the (001) Ga₇InN₈ surface [Cm] (Ga₂N-terminated, with N beneath, from the bulk band edges) was studied in r²SCAN, where its electron affinity equals 4.16 eV.

H at an interstitial site in enargite-type Cu₃SbS₄ (in the growth that favours it most) was studied in r²SCAN with HSE06 band edges (remark: further charges may be stable), where its energy of formation for net charge -1 with the electron chemical potential at the VBM equals 1.58 eV.

the (101) ZnAu₅Ca surface [I-4m2] (terminated by a half-occupied layer of Ca, with Zn beneath and, on the other side, terminated by a half-occupied layer of Ca, with Au beneath) was studied in r²SCAN, where its average surface energy equals 1.00 J/m2 and its mean surface stress (fxx + fyy)/2 (tension positive) equals 0.9 N/m.

Within r²SCAN+rVV10, CoLa₂C [Immm] is found to have an area-normalized exfoliation energy of 74.3 meV Å⁻², an exfoliation energy of 253 meV per atom, a monolayer density of states at the Fermi level of 0.64 per eV per atom, a single-layer work function Φ of 3.09 eV and a net magnetisation M of the isolated layer of 1.35 μB per formula unit.

Within r²SCAN with HSE06 band edges, the Mg self-interstitial in forsterite (dimagnesium silicate) [Pnma] (in the growth that favours it most) (remark: further charges may be stable) is found to have an energy of formation for net charge +2 with the electron chemical potential at the VBM of -5.45 eV, an energy of formation for net charge +1 with the electron chemical potential at the VBM of 0.29 eV and an energy of formation for net charge 0 with the electron chemical potential at the VBM of 6.69 eV.

the (101) CoMg₄La surface [Pmma] (terminated by a half-occupied layer of Mg, with La beneath) was studied in r²SCAN, where its Δz of surface Mg (positive away from the slab center) equals -0.35 Å.

the (110) GaCaN surface [P4/nmm] (GaCaN-terminated, with GaCaN beneath) was studied in r²SCAN, where its Δz of surface Ca (positive away from the slab center) equals -0.04 Å, its Δz of surface Ga (positive away from the slab center) equals 0.04 Å and its Δz of surface N (positive away from the slab center) equals -0.07 Å.

Within r²SCAN, the (101) surface of Ba2NiO4 [I4/mmm] (ending in half a plane of Ba over O) is found to have a work function Φ of 2.74 eV.